Calculated properties

[r²SCAN+rVV10] substrate-free HfO2 film 8 cation layers thick, cut parallel to the (-101) plane of the monoclinic P21/c crystal, 35 Å² surface cell, 3 NH3 added to each of the top and bottom faces (remark: not checked against measurements; some molecules are loosely bound and turn easily; sensitive to the arrangement of H; the k-mesh can miss a band edge): ionization potential (IP) at the face with the higher vacuum level = 4.70 eV, lower of the two faces' vacuum levels minus the valence band edge energy = 4.19 eV
[r²SCAN+rVV10] substrate-free ZrO2 film with a thickness of 5 cation layers, cut parallel to the (111) plane of the polar Pca21 crystal, c-axis polarization, 5 H2O added to each side of the slab, in-plane cell area 46 Å² (remark: not checked against measurements; some molecules are loosely bound and turn easily; sensitive to the arrangement of H; the k-mesh can miss a band edge): ionisation potential at the positive polar surface = 4.85 eV, ionization energy of the negative polar surface = 6.92 eV, electron affinity of the positive polar surface = 1.45 eV, E_ea (negatively polarised face) = 3.52 eV, calculated electronic band gap (counting any surface states) = 3.40 eV
[r²SCAN+rVV10] a free-standing (001) film of 4 cation layers cut from antipolar orthorhombic (Pbca) Hf0.5Zr0.5O2, indexed on a 10.0 × 5.2 × 5.1 Å cell, Hf and Zr in alternate planes, bare (remark: the same calculation in HSE06 missed its lab check; the k-mesh can miss a band edge): ionization energy from the bulk VBM averaged over both surfaces = 7.42 eV